We ran HSE on orthorhombic Co₅Ge [Cmmm] and found that its density of states within about 0.4 eV of the Fermi level is 0.335 states/eV per atom, its spin polarisation near the Fermi level is -28.66 % and its largest spin moment on one atom is 1.850 μB.
When hexagonal Ta₃CrSe₈ [P6̄m2] is calculated with rVV10 (remark: not the ground state), the density of states within about 0.4 eV of the Fermi level is 0.665 states/eV per atom, the spin polarisation near the Fermi level is 12.76 % and the largest spin moment on one atom is 2.289 μB.
When the (100) surface of orthorhombic ZrAu₃ [Pmmn] (7.2 Å film) is calculated with MACE-MPA-0 (machine-learned potential), the surface energy is 1.13 J/m2.
When a neutral Hf interstitial (Hfᵢ) in monoclinic HfVS₂Se₂ [Cm] (36-atom cell) is calculated with HSE06+D3(BJ), the net spin moment of the cell is 10.44 μB and the largest spin moment on one atom is 1.775 μB.